DFT results

formula & symmetry & method & remark & result \\
\hline
Sr$_{2}$AuAl & P2$_{1}$/m, #11 & r²SCAN & metallic, and in good metals electrons carry most of the heat & B/G 2.70; P-wave velocity V$_{P}$ 3.16 km s⁻¹; transverse acoustic velocity 1.57 km s⁻¹; average sound velocity 1.77 km s⁻¹; Debye characteristic temperature 166 K; minimal lattice thermal conductivity (k$_{min}$) 0.35 W/(m·K) \\
Sr2MgGa3Sn4 & P-4m2 & r²SCAN & - & ⟨ε$_{2}$^inter⟩ (800–2500 nm) 20 \\
AuAlS$_{2}$ & C2, #5 & r²SCAN & - & enthalpy of formation -0.78 eV per atom \\
AgFe$_{2}$I$_{2}$Br$_{6}$ & P$\bar{1}$, #2 & r²SCAN+U+rVV10 & - & electron DOS effective mass 3.8 m₀; effective density of states in the conduction band at 300 K 1.9e+20 cm⁻³; CB1–CB2 separation within the CBM spin channel 0.24 eV; hole effective mass 0.43 m₀; density-of-states mass m$_{d}$* for holes 4.3 m₀; 300 K effective density of valence-band states N$_{V}$ 2.3e+20 cm⁻³ \\
Ni$_{3}$Cu & P$\bar{6}$m2, #187 & r²SCAN & - & plasma frequency 4.98 eV; RMS Fermi velocity 3.84 ×10⁵ m/s; ρλ 8.54 ×10⁻¹⁶ Ω m²; minimum plasma energy ħω_p 3.50 eV; max. plasma freq. 5.57 eV; product of bulk resistivity and mean free path (ρ$_{0λ}$) along the optimal axis 6.75 ×10⁻¹⁶ Ω m² \\
BaLaCuSe$_{3}$ & Pnma, #62 & r²SCAN+rVV10 & - & shear modulus of elasticity 25.1 GPa; Young modulus 63.7 GPa; Poisson's ratio 0.27; calculated density 5.79 g/cm3; bulk modulus of elasticity 44.8 GPa; universal elastic anisotropy (A$_{U}$) 0.80 \\
Mg$_{2}$Ag$_{7}$Zn$_{2}$ & Imm2, #44 & r²SCAN & - & 4d-projected electron count per Ag site in the occupied bands 9.9; barycentre of the filled part of the Ag 4d band referenced to the Fermi energy -5.12 eV; 3d-projected electron count per Zn site in the occupied bands 10; barycentre of the filled part of the Zn 3d band referenced to the Fermi energy -7.66 eV \\
NaPb$_{2}$NpBr$_{8}$ & P2/m, #10 & r²SCAN+U & - & enthalpy of formation -1.46 eV per atom \\
C$_{12}$H$_{15}$BN$_{2}$ & P2$_{1}$/m, #11 & r²SCAN+rVV10 & - & average electron effective mass 2.70 m₀ \\
CuV5O12 & C2 & r²SCAN+U shifted to the HSE06 gap & - & refractive index extrapolated to infinite wavelength 2.52; high-frequency dielectric constant 6.34; refractive index at a wavelength of 589 nm 2.71; long-wavelength birefringence 0.376; birefringence at 589 nm 0.454; threshold energy for direct absorption of 1 per micrometer 1.29 eV \\
Fe$_{3}$Au$_{2}$ & I4/mmm, #139 & r²SCAN & - & net magnetization 1.45 T; spin polarization at E$_{F}$ -37 % \\
GeO & Pbcm, #57 & r²SCAN+rVV10 & - & density-of-states mass m$_{d}$* for holes 3.0 m₀; 300 K effective density of valence-band states N$_{V}$ 1.3e+20 cm⁻³; energy offset between the first and second valence bands 0.43 eV \\